Computed values

Q: What does PET-OMAD-S (machine-learned potential) give for tetragonal BaHfAg2Sb4 (#99)?
A: The shear modulus (Hill average) is 24.75 GPa, the Young's modulus (Hill average) is 65.26 GPa, the elastic constant C11 is 88.66 GPa, the elastic constant C12 is 56.96 GPa, the elastic constant C13 is 45.22 GPa and the elastic constant C33 is 73.23 GPa.

Task: estimate the PBEsol result for a nanosheet of VCrCl6.
Answer: lattice constant a 5.981 Å, mean distance to the nearest neighbour 2.329 Å, height between the outermost atoms 2.665 Å, shortest distance from Cr to its first shell of neighbours 2.326 Å and longest distance from Cr to its first shell of neighbours 2.326 Å

Q: What does PBE give for orthorhombic MnFe2Pt2Ni7 (#47) ([001] axis strained uniaxially by +2%)?
A: The volume is 12.2 Å³ per atom.

Task: estimate the PBE+D3(BJ) result for rhombohedral ScNbPSe2 (#160) (at the lattice parameters of ScNbPTe2).
Answer: density of states within about 0.2 eV of the Fermi level 0.450 states/eV per atom

Task: estimate the PET-MAD-S 1.6 (machine-learned potential) result for VW2MoSi8 (P2/m).
Answer: volume 13.1 Å³ per atom

Q: What does r²SCANh give for rhombohedral ScZnInO4 (#160) (+3% (0001) biaxial strain, out-of-plane dimension fixed)?
A: The calculated smallest direct gap is 2.911 eV.

Q: What does PBEsol give for Ag2CuIn (P3m1)?
A: The formation energy is 0.12 eV per atom.

Q: What does PET-OMat-S (machine-learned potential) give for hexagonal Co5Ru3 (#187)?
A: The bulk modulus is 217 GPa.